Computed values

cubic niobium carbide (100) deposited on hexagonal lanthanum(0001) by r2SCAN+rVV10 → work per unit area to separate the interface into two free surfaces 2.60 J/m², shortest film–substrate distance 2.58 Å, contact potential difference Φ(NbC) − Φ(La) 0.341 eV
cubic sodium chloride (100) deposited on cubic rubidium fluoride (100), coincidence cell 2 by r2SCAN+rVV10 → work per unit area to separate the interface into two free surfaces 0.199 J/m², shortest film–substrate distance 2.24 Å, potential step due to the interface dipole 0.935 eV
Al0.25In0.75As/Ga0.8125In0.1875Sb interface, coherently strained to (001)-oriented Al0.25In0.75As by HSE06+SOC → conduction band step from Al0.25In0.75As to Ga0.8125In0.1875Sb 0.584 eV, valence band step from Ga0.8125In0.1875Sb to Al0.25In0.75As -0.933 eV, calculated Eg(In0.75Al0.25As) 0.851 eV, calculated Eg(In0.1875Ga0.8125Sb) 0.502 eV
cubic lanthanum bismuthide (100) deposited on cubic calcium oxide (100) by r2SCAN+rVV10 → shortest film–substrate distance 2.55 Å, potential step due to the interface dipole 2.08 eV
cubic iridium(111) on trigonal silica(10-11), coincidence cell 3 by r2SCAN+rVV10 with HSE06 band edges (remark: this method failed a lab check: a barrier's change between two metals on one substrate) → n-type SBH 4.07 eV, p-type SBH 3.79 eV
hexagonal Pt2B(0001) deposited on cubic silicon(111) by r2SCAN+rVV10 → shortest film–substrate distance 2.37 Å, potential step due to the interface dipole 0.301 eV
hexagonal cadmium sulfide (10-10) with a cubic calcium sulfide (100) overlayer by r2SCAN+rVV10 with HSE06 band edges → valence band step from CdS to CaS -0.365 eV, conduction band step from CdS to CaS 0.840 eV
Fm-3m NaCl(110) on R-3m CuAlO2(01-12) by r2SCAN+rVV10 → work per unit area to separate the interface into two free surfaces 0.376 J/m², shortest film–substrate distance 2.64 Å, potential step due to the interface dipole -0.619 eV
cubic magnesium selenide (100) with a cubic sodium bromide (100) overlayer by r2SCAN+rVV10 with HSE06 band edges → valence band step from MgSe to NaBr -1.62 eV, conduction band step from MgSe to NaBr 1.18 eV
cubic gallium phosphide (110) deposited on orthorhombic ScAlN2(110) [wurtzite (10-10)] by r2SCAN+rVV10 → work per unit area to separate the interface into two free surfaces 1.17 J/m², shortest film–substrate distance 1.74 Å, potential step due to the interface dipole 2.10 eV
orthorhombic calcium titanate (001) with a cubic calcium fluoride (110) overlayer by r2SCAN+rVV10 with HSE06 band edges → valence band step from CaTiO3 to CaF2 -2.15 eV, conduction band step from CaTiO3 to CaF2 3.42 eV
cubic gold(110) deposited on tetragonal silver indium sulfide (110) by r2SCAN+rVV10 → shortest film–substrate distance 2.38 Å, potential step due to the interface dipole -0.381 eV